Computed values

Within r2SCAN+rVV10, ScSnSbS5 (space group P21/m) is found to have a crystallographic density D_x of 3.74 g/cc, an E_hull (compound itself excluded from the hull) of 73 meV atom⁻¹, a crystal binding energy relative to isolated atoms of 4.15 eV atom⁻¹ and a density of states at the Fermi level of 0.13 per eV per atom.

PtGa2SiS6 (space group P21/c) was studied in r2SCAN+rVV10, where its crystallographic density D_x equals 4.00 g/cc, its E_hull (compound itself excluded from the hull) equals 56 meV atom⁻¹ and its crystal binding energy relative to isolated atoms equals 4.23 eV atom⁻¹.

Within r2SCAN+rVV10, GeS3 (space group C2) is found to have a crystallographic density D_x of 2.89 g/cc, an E_hull (compound itself excluded from the hull) of 14 meV atom⁻¹ and a crystal binding energy relative to isolated atoms of 3.61 eV atom⁻¹. Experiment gives GeS3 (amorphous) a density of 2.5 g/cm³.

Within r²SCAN, Cs2ErGaBr6 (space group P21/c) is found to have a crystallographic density D_x of 4.30 g/cc and an E_hull (compound itself excluded from the hull) of 47 meV atom⁻¹.

Within r²SCAN, SrTiO2(TeO3) (space group P21) is found to have a crystallographic density D_x of 4.88 g/cc, an E_hull (compound itself excluded from the hull) of 46 meV atom⁻¹ and a crystal binding energy relative to isolated atoms of 5.40 eV atom⁻¹.

Zn3Fe2GeS8 (space group Pc) was studied in r²SCAN, where its crystallographic density D_x equals 3.62 g/cc, its E_hull (compound itself excluded from the hull) equals 39 meV atom⁻¹ and its crystal binding energy relative to isolated atoms equals 3.61 eV atom⁻¹.

SrTiCu (space group P4/nmm) was studied in r²SCAN, where its crystallographic density D_x equals 4.21 g/cc, its E_hull (compound itself excluded from the hull) equals 249 meV atom⁻¹, its crystal binding energy relative to isolated atoms equals 3.30 eV atom⁻¹ and its density of states at the Fermi level equals 0.75 per eV per atom.

Ni2Co2SeS7 (space group Pm) was studied in r²SCAN, where its crystallographic density D_x equals 4.83 g/cc, its E_hull (compound itself excluded from the hull) equals 35 meV atom⁻¹, its crystal binding energy relative to isolated atoms equals 3.90 eV atom⁻¹ and its density of states at the Fermi level equals 0.23 per eV per atom.

Within r²SCAN, MnFeSn (space group Pnma) is found to have a crystallographic density D_x of 7.90 g/cc, a crystal binding energy relative to isolated atoms of 3.66 eV atom⁻¹ and a density of states at the Fermi level of 0.393 per eV per atom.

Within r2SCAN+rVV10, Be3Al2C3 (space group C2/c) (no spin) is found to have a crystallographic density D_x of 2.72 g/cc and a crystal binding energy relative to isolated atoms of 5.46 eV atom⁻¹.

Within r2SCAN+rVV10, HgNiSe2 (space group C2/m) is found to have a crystallographic density D_x of 8.04 g/cc, an E_hull (compound itself excluded from the hull) of 76 meV atom⁻¹ and a crystal binding energy relative to isolated atoms of 3.02 eV atom⁻¹.

Within r2SCAN+rVV10, YMoSe3 (space group P-1) is found to have a crystallographic density D_x of 6.12 g/cc, an E_hull (compound itself excluded from the hull) of 153 meV atom⁻¹, a crystal binding energy relative to isolated atoms of 4.97 eV atom⁻¹ and a density of states at the Fermi level of 0.21 per eV per atom.